When the GaN/a-Mg0.7Lu0.3O0.7N0.3 interface is calculated with r2SCAN (remark: a learned potential made the glass), the density ρ of the insulating film is 5.439 g cm⁻³ and the electronic dielectric constant of the gate insulator is 3.911.
When the InAs/a-Ta2O5 interface is calculated with r2SCAN (remark: a learned potential made the glass; this method failed its lab check), the density ρ of the insulating film is 6.855 g cm⁻³ and the electronic dielectric constant of the gate insulator is 3.909.
When the 4H-SiC/a-B0.7Al0.3O1.5 interface is calculated with r2SCAN (remark: a learned potential made the glass), the density ρ of the insulating film is 1.957 g cm⁻³ and the electronic dielectric constant of the gate insulator is 2.138.
When the GaAs/a-Hf0.8Al0.2O1.9 interface is calculated with r2SCAN (remark: a learned potential made the glass; this method failed its lab check), the density ρ of the insulating film is 7.823 g cm⁻³ and the electronic dielectric constant of the gate insulator is 3.777.
When the Si/a-Ta0.7Al0.3O2.2 interface is calculated with r2SCAN (remark: a learned potential made the glass; this method failed its lab check), the density ρ of the insulating film is 5.950 g cm⁻³ and the electronic dielectric constant of the gate insulator is 3.362.
When amorphous Al0.6Mg0.4O0.95N0.24 on GaN is calculated with r2SCAN (remark: a learned potential made the glass), the density ρ of the insulating film is 2.835 g cm⁻³ and the electronic dielectric constant of the gate insulator is 2.999.
We ran r2SCAN on the GaN/a-Zr0.6Si0.4O1.71N0.19 interface (remark: a learned potential made the glass) and found that its density ρ of the insulating film is 3.962 g cm⁻³ and its electronic dielectric constant of the gate insulator is 3.604.
When the GaN/a-Lu0.9Zr0.1O1.55 interface is calculated with r2SCAN (remark: a learned potential made the glass), the density ρ of the insulating film is 8.884 g cm⁻³ and the electronic dielectric constant of the gate insulator is 3.756.
We ran r2SCAN on the 4H-SiC/a-Al0.6Si0.4O0.38N0.88 interface (remark: a learned potential made the glass) and found that its density ρ of the insulating film is 2.814 g cm⁻³ and its electronic dielectric constant of the gate insulator is 3.529.
When the GaN/a-Y0.8Si0.2O1.37N0.15 interface is calculated with r2SCAN (remark: a learned potential made the glass), the density ρ of the insulating film is 4.619 g cm⁻³ and the electronic dielectric constant of the gate insulator is 3.712.
We ran r2SCAN on the GaN/a-Si0.6Nb0.4O1.6N0.4 interface (remark: a learned potential made the glass) and found that its density ρ of the insulating film is 3.059 g cm⁻³ and its electronic dielectric constant of the gate insulator is 3.266.
When amorphous AlLuO3 on 4H-SiC is calculated with r2SCAN (remark: a learned potential made the glass), the density ρ of the insulating film is 6.543 g cm⁻³ and the electronic dielectric constant of the gate insulator is 3.216.
When the 4H-SiC/a-Ge0.8Si0.2O2 interface is calculated with r2SCAN (remark: a learned potential made the glass), the density ρ of the insulating film is 3.312 g cm⁻³ and the electronic dielectric constant of the gate insulator is 2.446.
We ran r2SCAN on the 4H-SiC/a-Tb0.9B0.1O1.5 interface (remark: a learned potential made the glass) and found that its density ρ of the insulating film is 7.542 g cm⁻³ and its electronic dielectric constant of the gate insulator is 3.738.
When the 3C-SiC/a-ZrO1.71N0.19 interface is calculated with r2SCAN (remark: a learned potential made the glass; this method failed its lab check), the density ρ of the insulating film is 5.186 g cm⁻³ and the electronic dielectric constant of the gate insulator is 4.748.
When the single-layer MoS2/a-Ga0.6Al0.4O1.5 interface is calculated with r2SCAN (remark: a learned potential made the glass; this method failed its lab check), the density ρ of the insulating film is 4.226 g cm⁻³ and the electronic dielectric constant of the gate insulator is 3.096.
We ran r2SCAN on the 4H-SiC/a-BO1.29N0.14 interface (remark: a learned potential made the glass) and found that its density ρ of the insulating film is 1.561 g cm⁻³ and its electronic dielectric constant of the gate insulator is 2.032.
When amorphous Ta0.8Si0.2O2.06N0.23 on Si3Ge is calculated with r2SCAN (remark: a learned potential made the glass; this method failed its lab check), the density ρ of the insulating film is 6.323 g cm⁻³ and the electronic dielectric constant of the gate insulator is 3.948.
We ran r2SCAN on amorphous Ga0.9Lu0.1O1.5 on 4H-SiC (remark: a learned potential made the glass) and found that its density ρ of the insulating film is 5.536 g cm⁻³ and its electronic dielectric constant of the gate insulator is 3.438.
We ran r2SCAN on the GaSb/a-Si3N4 interface (remark: a learned potential made the glass; this method failed its lab check) and found that its density ρ of the insulating film is 2.773 g cm⁻³ and its electronic dielectric constant of the gate insulator is 3.871.
We ran r2SCAN on the GaN/a-Hf0.7Ga0.3O1.13N0.48 interface (remark: a learned potential made the glass) and found that its density ρ of the insulating film is 8.235 g cm⁻³ and its electronic dielectric constant of the gate insulator is 4.578.
When the GaN/a-Ga0.8B0.2O0.91N0.39 interface is calculated with r2SCAN (remark: a learned potential made the glass), the density ρ of the insulating film is 4.526 g cm⁻³ and the electronic dielectric constant of the gate insulator is 3.676.
We ran r2SCAN on the GaN/a-Ga0.6Nb0.4O1.9 interface (remark: a learned potential made the glass) and found that its density ρ of the insulating film is 4.252 g cm⁻³ and its electronic dielectric constant of the gate insulator is 3.508.
We ran r2SCAN on the Si/a-Zr0.9Ga0.1O1.95 interface (remark: a learned potential made the glass; this method failed its lab check) and found that its density ρ of the insulating film is 5.135 g cm⁻³ and its electronic dielectric constant of the gate insulator is 4.337.